V_O with NH added, near the amorphous La2O3/amorphous SiO2 interface, in the amorphous La2O3, 0.5 Å away from interface 1 | TASK (remark: one site in one model; a metastable level in HSE06; the glass itself may hold the carrier; the passivant doesn't stay bonded at the defect; includes a wider rearrangement of the stack; an unsure charge correction; its depth differs with its charge; the same calculation in HSE06 missed its lab check) | defect level (+4/+3) above EV of a-La2O3 0.45 eV
a-La2O3/a-HfO2 interface with a nearby oxygen vacancy, 3.2 Å deep in the a-HfO2 layer measured from interface 2, bonded to 3 Hf | HISS (remark: one site in one model; a metastable level in HSE06; the same calculation in HSE06 missed its lab check) | defect level (+1/0) above EV of a-La2O3 3.97 eV